DFT results

[r²SCAN+rVV10] PdCuGaO4 (space group Imma), Sn substituting for Pd, 1 in 4: substitution energy = -3.1 eV
[r²SCAN+rVV10] AcCN2F (space group P21/m), neutral F vacancy, 40-atom cell, from the pure elements: formation energy = 6.7 eV
[rev-vdW-DF2] SbSe2 (space group C2/m, No. 12): volume per atom = 28 Å3/atom
[HSE06] Rb3CoH6 (space group Fm-3m), (110) surface, 8.9 Å film: IP = 4.3 eV